[DFT-r2SCAN] Ba2Zr2O5 (P4/mmm): average Bader volume of Ba = 23.7 Å^3, average Bader volume of Zr = 14.8 Å^3, average Bader volume of O = 14.0 Å^3
[DFT-r2SCAN] Ca8NiAu2 (C2/m): average Bader volume of Ca = 24.0 Å^3, average Bader volume of Ni = 48.2 Å^3, average Bader volume of Au = 57.7 Å^3
[r2SCAN+rVV10] NaTl2InCl6 (P21/c): average Bader volume of Na = 8.7 Å^3, average Bader volume of Tl = 31.1 Å^3, average Bader volume of In = 13.3 Å^3, average Bader volume of Cl = 30.5 Å^3
[DFT-r2SCAN] La3Ru8B6 (Fmmm): average Bader volume of La = 19.1 Å^3, average Bader volume of Ru = 16.0 Å^3, average Bader volume of B = 8.8 Å^3
[r2SCAN+rVV10] Sc2OBr3 (C2/m): average Bader volume of Sc = 10.9 Å^3, average Bader volume of O = 12.6 Å^3, average Bader volume of Br = 36.1 Å^3
[r2SCAN+rVV10] Cs4Fe2S5 (P-1): average Bader volume of Cs = 37.4 Å^3, average Bader volume of Fe = 11.9 Å^3, average Bader volume of S = 34.1 Å^3
[r2SCAN+rVV10] KLaI4 (P2/m): average Bader volume of K = 22.6 Å^3, average Bader volume of La = 23.4 Å^3, average Bader volume of I = 56.0 Å^3
[r2SCAN+rVV10] In4As3Te (I-42m): average Bader volume of In = 25.5 Å^3, average Bader volume of As = 33.8 Å^3, average Bader volume of Te = 44.4 Å^3
[DFT-r2SCAN] Hf2AgAu3 (P4mm): average Bader volume of Hf = 13.6 Å^3, average Bader volume of Ag = 18.5 Å^3, average Bader volume of Au = 21.5 Å^3
[DFT-r2SCAN] Ba3Zn4Al2 (C2/m): average Bader volume of Ba = 31.8 Å^3, average Bader volume of Zn = 27.4 Å^3, average Bader volume of Al = 23.8 Å^3
[r2SCAN+rVV10] Rb6HgBr8 (R-3): average Bader volume of Rb = 28.2 Å^3, average Bader volume of Hg = 21.4 Å^3, average Bader volume of Br = 41.5 Å^3
[DFT-r2SCAN] Sc3Sn (Pmmn): average Bader volume of Sc = 17.3 Å^3, average Bader volume of Sn = 39.1 Å^3
[DFT-r2SCAN] ZrCoNiGa (F-43m): average Bader volume of Zr = 12.9 Å^3, average Bader volume of Co = 14.2 Å^3, average Bader volume of Ni = 14.6 Å^3, average Bader volume of Ga = 14.7 Å^3
[DFT-r2SCAN] Ba5In2Al2IrO13Cl (P63/mmc): average Bader volume of Ba = 23.5 Å^3, average Bader volume of In = 11.1 Å^3, average Bader volume of Al = 3.5 Å^3, average Bader volume of Ir = 10.9 Å^3, average Bader volume of O = 14.7 Å^3, average Bader volume of Cl = 28.8 Å^3
[DFT-r2SCAN] SrEr2S4 (Pnma): average Bader volume of Sr = 18.8 Å^3, average Bader volume of Er = 14.8 Å^3, average Bader volume of S = 30.0 Å^3
[r2SCAN+rVV10] La6SbP2Se3 (C2/m): average Bader volume of La = 23.3 Å^3, average Bader volume of Sb = 40.4 Å^3, average Bader volume of P = 33.0 Å^3, average Bader volume of Se = 34.3 Å^3
[r2SCAN+U] YCu3Ni4O12 (Im-3): average Bader volume of Y = 11.4 Å^3, average Bader volume of Cu = 8.7 Å^3, average Bader volume of Ni = 7.1 Å^3, average Bader volume of O = 10.0 Å^3
[DFT-r2SCAN] Ti3Pd2Zn (Pmmm): average Bader volume of Ti = 11.3 Å^3, average Bader volume of Pd = 20.6 Å^3, average Bader volume of Zn = 17.3 Å^3
[r2SCAN+U] BaPuTi2O6 (P4/mmm): average Bader volume of Ba = 20.8 Å^3, average Bader volume of Pu = 17.8 Å^3, average Bader volume of Ti = 7.0 Å^3, average Bader volume of O = 11.9 Å^3
[r2SCAN+rVV10] Ac2GeTe (R-3m): average Bader volume of Ac = 28.5 Å^3, average Bader volume of Ge = 41.5 Å^3, average Bader volume of Te = 47.4 Å^3
[DFT-r2SCAN] Sr3ReO6 (P21/c): average Bader volume of Sr = 16.6 Å^3, average Bader volume of Re = 9.3 Å^3, average Bader volume of O = 14.6 Å^3
[DFT-r2SCAN] In3Ga4Sn2 (P-1): average Bader volume of In = 26.2 Å^3, average Bader volume of Ga = 20.7 Å^3, average Bader volume of Sn = 27.2 Å^3
[r2SCAN+rVV10] Na2CeAcSe4 (P2/m): average Bader volume of Na = 10.0 Å^3, average Bader volume of Ce = 21.5 Å^3, average Bader volume of Ac = 25.3 Å^3, average Bader volume of Se = 40.7 Å^3
[r2SCAN+rVV10] Th2IrI2 (C2/m): average Bader volume of Th = 23.6 Å^3, average Bader volume of Ir = 30.9 Å^3, average Bader volume of I = 45.0 Å^3